Calculations on Ta₂NiIr (I4/mmm) with r2SCAN yield an electric field gradient V_zz at Ir of -14.6 ×10²¹ V/m², an EFG asymmetry parameter η at the Ir site of 0.00, a magnitude of the Ir quadrupole coupling constant of 288 MHz and a highest ν_NQR(Ir) of 144 MHz.
Calculations on TaRhPtCu (I-4m2) with r2SCAN yield an electric field gradient V_zz at Pt of 5.58 ×10²¹ V/m² and an EFG asymmetry parameter η at the Pt site of 0.00.
With r²SCAN+rVV10, we obtain for Sr3Ir2Sb3 (Cmcm) an electric field gradient V_zz at Ir of 14.3 ×10²¹ V/m², an EFG asymmetry parameter η at the Ir site of 0.04, a magnitude of the Ir quadrupole coupling constant of 281 MHz and a highest ν_NQR(Ir) of 141 MHz.
Calculations on SrIrGa (P-6m2) with r2SCAN yield an electric field gradient V_zz at Ir of 10.5 ×10²¹ V/m² and an EFG asymmetry parameter η at the Ir site of 0.00.
Calculations on Sr₃PtAg (P2₁/c) with r2SCAN yield an electric field gradient V_zz at Pt of -15.5 ×10²¹ V/m² and an EFG asymmetry parameter η at the Pt site of 0.52.
Calculations on Y₃PtAl₃Si₂ (P-62m) with r2SCAN yield an electric field gradient V_zz at Pt of 0.28 ×10²¹ V/m² and an EFG asymmetry parameter η at the Pt site of 0.00.
With r2SCAN, we obtain for HfNiRhAu (Pmmm) an electric field gradient V_zz at Au of 10.5 ×10²¹ V/m² and an EFG asymmetry parameter η at the Au site of 0.27.
Calculations on Hf₂Ir₆B (Fm-3m) with r2SCAN yield an electric field gradient V_zz at Ir of -3.81 ×10²¹ V/m², an EFG asymmetry parameter η at the Ir site of 0.00, a magnitude of the Ir quadrupole coupling constant of 75.2 MHz and a highest ν_NQR(Ir) of 37.6 MHz.
With r2SCAN, we obtain for Pa₃Hg (P4/mmm) an electric field gradient V_zz at Hg of 11.3 ×10²¹ V/m², an EFG asymmetry parameter η at the Hg site of 0.00, a magnitude of the Hg quadrupole coupling constant of 106 MHz and a highest ν_NQR(Hg) of 52.8 MHz.
Calculations on Pd₄AuBi (C2/m) with r2SCAN yield an electric field gradient V_zz at Au of 17.9 ×10²¹ V/m², an EFG asymmetry parameter η at the Au site of 0.20, a magnitude of the Au quadrupole coupling constant of 237 MHz and a highest ν_NQR(Au) of 120 MHz.
With r2SCAN, we obtain for CaPt₆CuB₂ (P6/mmm) an electric field gradient V_zz at B of -0.18 ×10²¹ V/m².
Calculations on Hf₂IrAu (P4/mmm) with r2SCAN yield an electric field gradient V_zz at Hf of 2.71 ×10²¹ V/m², a magnitude of the Hf quadrupole coupling constant of 221 MHz, a highest ν_NQR(Hf) of 47.3 MHz, an electric field gradient V_zz at Ir of -7.95 ×10²¹ V/m² and an EFG asymmetry parameter η at the Ir site of 0.00.
With r2SCAN, we obtain for SrRhIr (Imma) an electric field gradient V_zz at Ir of -12.4 ×10²¹ V/m², an EFG asymmetry parameter η at the Ir site of 0.20, a magnitude of the Ir quadrupole coupling constant of 246 MHz and a highest ν_NQR(Ir) of 124 MHz.
Calculations on Ba₂Pt₂Zn (Fdd2) with r2SCAN yield an electric field gradient V_zz at Pt of -29.0 ×10²¹ V/m² and an EFG asymmetry parameter η at the Pt site of 0.72.
Calculations on Sc₃MnCo₂ (P4/mmm) with r2SCAN yield an electric field gradient V_zz at Mn of 1.91 ×10²¹ V/m², an EFG asymmetry parameter η at the Mn site of 0.00, a magnitude of the Mn quadrupole coupling constant of 15.2 MHz, a highest ν_NQR(Mn) of 4.56 MHz, an electric field gradient V_zz at Co of 0.73 ×10²¹ V/m² and an EFG asymmetry parameter η at the Co site of 0.00.
With r2SCAN, we obtain for MoPt2Cu (P4/mmm) an electric field gradient V_zz at Mo of 0.04 ×10²¹ V/m², an electric field gradient V_zz at Pt of 3.48 ×10²¹ V/m² and an EFG asymmetry parameter η at the Pt site of 0.00.
With r2SCAN, we obtain for Sc₃IrSi₃ (C2/m) an electric field gradient V_zz at Ir of 12.1 ×10²¹ V/m², an EFG asymmetry parameter η at the Ir site of 0.78, a magnitude of the Ir quadrupole coupling constant of 238 MHz and a highest ν_NQR(Ir) of 131 MHz.
With r²SCAN+U, we obtain for SrCoOsO₆ (P312) an electric field gradient V_zz at Os of -22.6 ×10²¹ V/m², an EFG asymmetry parameter η at the Os site of 0.08, a magnitude of the Os quadrupole coupling constant of 471 MHz and a highest ν_NQR(Os) of 236 MHz.
With r2SCAN, we obtain for Fe4Ir (I4/m) an electric field gradient V_zz at Ir of 2.90 ×10²¹ V/m², an EFG asymmetry parameter η at the Ir site of 0.00, a magnitude of the Ir quadrupole coupling constant of 57.1 MHz and a highest ν_NQR(Ir) of 28.6 MHz.
Calculations on Y₂Pt₃AuGe₄ (P-4m2) with r2SCAN yield an electric field gradient V_zz at Au of -5.43 ×10²¹ V/m², an EFG asymmetry parameter η at the Au site of 0.00, a magnitude of the Au quadrupole coupling constant of 71.8 MHz and a highest ν_NQR(Au) of 35.9 MHz.
Calculations on AuInSe2 (I-42m) with r²SCAN+rVV10 yield an electric field gradient V_zz at Au of -48.4 ×10²¹ V/m², an EFG asymmetry parameter η at the Au site of 0.51, a magnitude of the Au quadrupole coupling constant of 640 MHz and a highest ν_NQR(Au) of 333 MHz.
With r2SCAN, we obtain for Ti₂Mn₂IrPtAl₂ (P-4m2) an electric field gradient V_zz at Ir of -2.81 ×10²¹ V/m² and an EFG asymmetry parameter η at the Ir site of 0.00.
Calculations on Hg₂CdF₆ (P4₂/mnm) with r2SCAN yield an electric field gradient V_zz at Hg of 13.6 ×10²¹ V/m², an EFG asymmetry parameter η at the Hg site of 0.09, a magnitude of the Hg quadrupole coupling constant of 127 MHz and a highest ν_NQR(Hg) of 63.6 MHz.
Calculations on SrAgAu₂Al (I-4m2) with r2SCAN yield an electric field gradient V_zz at Au of -18.9 ×10²¹ V/m², an EFG asymmetry parameter η at the Au site of 0.45, a magnitude of the Au quadrupole coupling constant of 250 MHz and a highest ν_NQR(Au) of 129 MHz.